First-principles data

Formula & Symmetry & Case & Theory & Nearest-neighbor Zn–P distance (4 P atoms) [Å] & Radial force constant k$_r$ between Zn and each of its 4 nearest P neighbours [eV/Å²] & Nearest-neighbor Zn–Al distance (6 Al atoms) [Å] & Radial force constant k$_r$ between Zn and each of its 6 nearest Al neighbours [eV/Å²] \\
\hline
zinc-blende AlP & F-43m & interstitial Zn, charge +2 & HSE06 & 2.39 & 4.0 & 2.85 & 2.0 \\